{"compound": "bare monoclinic-phase HfO2 (-111) substrate", "system": "surface O atom (bonded to 2 Hf, and to C of the adsorbate; 0.1 Å above the adsorbate-free surface's top heavy atom) beside intact adsorbed CoCp(CO)2, θ = 0.76 nm⁻²", "method": "HSE06 ΔSCF on r2SCAN+rVV10 geometries", "remark": "its lab check passed, but had no case like this", "O 1s binding energy (referenced to the vacuum level of the adsorbate-free surface, calibrated to one measured line) [eV]": 536.63, "XPS chemical shift of O 1s from the substrate component [eV]": 1.15}